## calcium tantalum telluride (Ca2TaTe4) (space group Pbam)
r2SCAN results
net magnetic moment: 0.0 μB/atom

## CaMnFe4O8 (space group F-43m)
r2SCAN+U results
bulk modulus: 163 GPa

## gadolinium zirconium oxide (Gd2ZrO5) (space group Cmcm)
a test of r2SCAN's magnetic order (no splitting calculated) results
remark: not an altermagnet
mean altermagnetic splitting in HSE06: 0.000 eV

## chalcopyrite CuFeSe2
r2SCAN results
formation energy: -0.4 eV/atom

## scandium rhodium oxide (ScRh3O6) (space group P2/c), non-spin-polarized
r2SCAN results
volume: 11 Å³/atom

## copper molybdenum oxide (CuMoO3) (space group C2/c)
r2SCAN results
density: 5.83 g/cm³
energy above competing phases: 68 meV/atom
cohesive energy: 5.21 eV/atom

## TiV2O6 (space group P41212)
r2SCAN+U results
remark: the magnetic order is undecided
largest atomic moment: 0.77 μB
magnetisation: 0.23 T
lead of parallel spins over the best other order: 0.0 meV per magnetic atom

## intermetallic ZrNiCu2 (space group P4/mmm)
r2SCAN results
density: 8.15 g/cm³
energy above competing phases: 286 meV/atom
cohesive energy: 4.52 eV/atom
states at Fermi level: 0.85 per eV per atom